First-principles data

r²SCAN gives tetragonal GdCo9Si4 (I4/mcm) a site-resolved magnetic moment (Gd) of 6.98 Bohr magnetons and a site-resolved magnetic moment (Si) of -0.05 Bohr magnetons.
r2SCAN+U gives tetragonal PuOCl (P4/nmm) a site-resolved magnetic moment (Pu) of 4.40 Bohr magnetons and a site-resolved magnetic moment (O) of -0.04 Bohr magnetons.
r2SCAN+rVV10 predicts that monoclinic K2PuTiTe4 (P2/m) has a site-resolved magnetic moment (Pu) of 4.94 Bohr magnetons and a site-resolved magnetic moment (Ti) of 1.01 Bohr magnetons.
r²SCAN predicts that tetragonal Sc5Ni2Sn (I4/mcm) has a site-resolved magnetic moment (Ni) of -0.05 Bohr magnetons.
r²SCAN predicts that orthorhombic V6MnAl (Amm2) has a site-resolved magnetic moment (Mn) of 1.82 Bohr magnetons.
r²SCAN predicts that Cu2MnGaSe4 (I-42m) has a site-resolved magnetic moment (Cu) of -0.16 Bohr magnetons, a site-resolved magnetic moment (Mn) of 4.13 Bohr magnetons and a site-resolved magnetic moment (Se) of -0.05 Bohr magnetons.
r2SCAN+U gives trigonal RbBaPuBr6 (P-31c) a site-resolved magnetic moment (Pu) of 4.81 Bohr magnetons.
r2SCAN+U gives orthorhombic Ga2CrPuO8 (Cmmm) a site-resolved magnetic moment (Cr) of 1.74 Bohr magnetons and a site-resolved magnetic moment (Pu) of 2.32 Bohr magnetons.
r²SCAN predicts that trigonal HfTiN (P3m1) has a site-resolved magnetic moment (Ti) of 0.09 Bohr magnetons.
r2SCAN+rVV10 gives hexagonal K6ReP4 (P63mc) a site-resolved magnetic moment (Re) of 0.26 Bohr magnetons.
r²SCAN predicts that Na3Mn2TiSe6 (C2/m) has a site-resolved magnetic moment (Mn) of 4.17 Bohr magnetons and a site-resolved magnetic moment (Ti) of 0.26 Bohr magnetons.
r2SCAN+U predicts that orthorhombic KCe2Cl4F3 (Cmmm) has a site-resolved magnetic moment (Ce) of 0.94 Bohr magnetons.
r2SCAN+U+rVV10 predicts that Rb2KNiBr6 (P21/c) has a site-resolved magnetic moment (Ni) of 1.63 Bohr magnetons.
r²SCAN predicts that Sc6CoRh2 (Fmmm) has a site-resolved magnetic moment (Co) of 1.51 Bohr magnetons and a site-resolved magnetic moment (Rh) of 0.32 Bohr magnetons.
r²SCAN gives orthorhombic Ni14PtSn (Amm2) a site-resolved magnetic moment (Pt) of 0.17 Bohr magnetons.
r2SCAN+rVV10 gives monoclinic K2Cr2UTe6 (C2/m) a site-resolved magnetic moment (Cr) of 3.20 Bohr magnetons and a site-resolved magnetic moment (U) of 2.20 Bohr magnetons.